Calculated properties

Formula & System & Functional & Remark & Result \\
\hline
WF$_6$ adsorbate on a bare α-Al$_2$O$_3$(0001) slab & coverage 0.73 per nm², intact & r2SCAN+rVV10 & not checked against measurements; partly dissociated, with a bond stretched by over 18%; at best metastable, as a reacted form is lower in r2SCAN+rVV10; a bond of the surface opens & electronic adsorption energy ΔE$_{ads}$, exothermic negative -2.20 eV \\
SiHCl$_3$ adsorbed on Si-CH$_3$-terminated a-SiO$_2$ (4.1 Si-CH$_3$ nm⁻²) & coverage 0.69 per nm², intact & r2SCAN+rVV10 & not checked against measurements; one small patch, and a learned potential made the glass & electronic adsorption energy ΔE$_{ads}$, exothermic negative -0.44 eV \\
Mo(PhEt)2 adsorbed on Mo(110) precovered with 4.6 NH per nm² & 1.75 nm² cell, PhEt: ethylbenzene & optB88-vdW//rev-vdW-DF2 & the same calculation in rev-vdW-DF2 missed its lab check on clean surfaces & adsorbate binding energy (negative = attractive) -1.12 eV; change in E$_{ads}$ with respect to the pristine surface (positive = less strongly bound) 0.99 eV \\
H2O2 adsorbed on chlorinated rutile TiO2(110), with 2.6 terminal Cl and 2.6 bridging Cl per nm² & coverage 0.87 per nm², intact & ωB97M-V//r2SCAN+rVV10 & not checked against measurements; depends on the slab's thickness; at best metastable, as a reacted form is lower in r2SCAN+rVV10 & electronic adsorption energy ΔE$_{ads}$, exothermic negative -1.29 eV \\
N$_2$H$_4$ adsorbed on clean Si(100)-(2×2), primitive cell, buckled dimers & coverage 0.85 per nm², intact & HSE06-D3//r2SCAN+rVV10 & the same calculation in r2SCAN+rVV10 missed its lab check; at best metastable, as a reacted form is lower in r2SCAN+rVV10 & electronic adsorption energy ΔE$_{ads}$, exothermic negative -1.88 eV \\
SiH2(NEt2)2 adsorbed on hydroxylated monoclinic HfO2(-111), with 2.3 terminal OH, 2.3 bridging OH and 2.3 H2O per nm² & coverage 0.57 per nm², intact & HSE06-D3//r2SCAN+rVV10 & not checked against measurements & electronic adsorption energy ΔE$_{ads}$, exothermic negative -1.22 eV \\
HfF4 adsorbed on amorphous Si3N4 with 4.3 NH2 and 4.3 NH per nm² & coverage 0.86 per nm², intact & rev-vdW-DF2//r2SCAN+rVV10 & not checked against measurements; one small patch, and a learned potential made the glass; the surface is metastable, as it has a lower form & electronic adsorption energy ΔE$_{ads}$, exothermic negative -1.89 eV \\